| compound | symmetry | case | functional | compression modulus [GPa] |
|---|---|---|---|---|
| Ga4AlBAs6 | P3m1 | on the lattice of Ga4AlBP6 | DFT-PBEsol | 127 |
| La2CuIrAs2O2 | P-4m2 | - | MACE-MPA-0 (machine-learned potential) | 90 |
| In2Ga3As2Sb3 | Imm2, #44 | - | SevenNet-0 (machine-learned potential) | 41 |
| MgPb3Se2Te2 | Cmm2 | - | PET-MAD-S 1.6 (machine-learned potential) | 36 |